Computed values

Task: estimate the r²SCAN+rVV10 result for PdNiGe [#194].
Answer: computed bandgap energy 0.00 eV